Relaxed structures from a DFT study of the reaction SiHCl3* → SiHCl2* + Cl* on Si-terminated NiSi2(111) precovered with 8.7 Cl per nm²

They can include metastable forms and reference structures, such as a clean host or a free molecule. Learned potentials proposed many of the starting structures, and made any amorphous part.

A slab (Cl10Ni36Si72), relaxed in rev-vdW-DF2 with the first 54 atoms held:
118
Lattice="11.5344 0 0 -5.7672 9.9891 0 0 0 30" pbc="T T F"
Si 0 2.22 6
Si 3.845 2.22 6
Si 7.69 2.22 6
Si -1.922 5.55 6
Si 1.922 5.55 6
Si 5.767 5.55 6
Si -3.845 8.879 6
Si 0 8.879 6
Si 3.845 8.879 6
Ni 1.922 1.11 6.785
Ni 5.767 1.11 6.785
Ni 9.612 1.11 6.785
Ni 0 4.44 6.785
Ni 3.845 4.44 6.785
Ni 7.69 4.44 6.785
Ni -1.922 7.769 6.785
Ni 1.922 7.769 6.785
Ni 5.767 7.769 6.785
Si 0 0 7.57
Si 3.845 0 7.57
Si 7.69 0 7.57
Si -1.922 3.33 7.57
Si 1.922 3.33 7.57
Si 5.767 3.33 7.57
Si -3.845 6.659 7.57
Si 0 6.659 7.57
Si 3.845 6.659 7.57
Si 1.922 1.11 9.139
Si 5.767 1.11 9.139
Si 9.612 1.11 9.139
Si 0 4.44 9.139
Si 3.845 4.44 9.139
Si 7.69 4.44 9.139
Si -1.922 7.769 9.139
Si 1.922 7.769 9.139
Si 5.767 7.769 9.139
Ni 0 0 9.924
Ni 3.845 0 9.924
Ni 7.69 0 9.924
Ni -1.922 3.33 9.924
Ni 1.922 3.33 9.924
Ni 5.767 3.33 9.924
Ni -3.845 6.659 9.924
Ni 0 6.659 9.924
Ni 3.845 6.659 9.924
Si 0 2.22 10.709
Si 3.845 2.22 10.709
Si 7.69 2.22 10.709
Si -1.922 5.55 10.709
Si 1.922 5.55 10.709
Si 5.767 5.55 10.709
Si -3.845 8.879 10.709
Si 0 8.879 10.709
Si 3.845 8.879 10.709
Si 7.717 0 12.265
Si -1.897 3.313 12.304
Si 1.952 3.306 12.308
Si 5.778 3.322 12.292
Si -3.814 6.658 12.289
Si 0.033 6.659 12.287
Si 3.877 6.66 12.286
Si -5.728 9.971 12.279
Si -1.885 9.966 12.277
Ni 7.69 2.215 13.017
Ni -1.891 5.561 13.043
Ni -3.797 8.865 13.041
Ni 0.055 8.872 13.027
Ni 3.876 8.88 13.029
Ni 0.033 2.177 13.07
Ni 3.876 2.173 13.06
Ni 1.961 5.556 13.055
Ni 5.795 5.561 13.054
Si 0.024 4.426 13.753
Si 3.883 4.401 13.776
Si 7.719 4.434 13.83
Si 1.963 1.071 13.915
Si 9.601 1.097 13.873
Si -1.863 7.79 13.904
Si 1.966 7.777 13.892
Si 5.807 7.791 13.855
Si 5.789 1.075 13.952
Si 7.658 2.225 15.402
Si 0.133 8.853 15.42
Si 3.839 8.866 15.416
Si 3.894 2.097 15.536
Si -0.052 2.166 15.502
Si 1.969 5.478 15.49
Si 5.825 5.528 15.496
Si -1.907 5.559 15.493
Si -3.759 8.867 15.456
Ni 0.001 4.396 15.974
Ni 3.913 4.35 15.995
Ni 7.72 4.419 16.093
Ni 5.831 7.769 16.11
Ni 1.851 1.103 16.186
Ni 9.512 1.108 16.174
Ni 2.005 7.625 16.174
Ni -1.818 7.792 16.18
Ni 5.824 1.028 16.299
Si -1.905 3.339 16.945
Si 1.928 3.358 16.859
Si 0.004 6.537 16.934
Si 3.983 6.521 16.904
Si 5.61 9.925 16.913
Si 5.791 3.303 16.995
Si -3.769 6.651 16.989
Si 7.729 0.651 17.594
Si -1.337 9.611 17.62
Cl 2.12 8.6 18.24
Cl 2.511 0.467 18.299
Cl 1.975 3.558 18.918
Cl 5.489 3.443 19.038
Cl -1.53 3.509 18.971
Cl 0.082 6.291 18.985
Cl 4.149 6.411 18.971
Cl -3.788 6.681 19.065
Cl 7.832 1.345 19.546
Cl -0.755 9.356 19.614
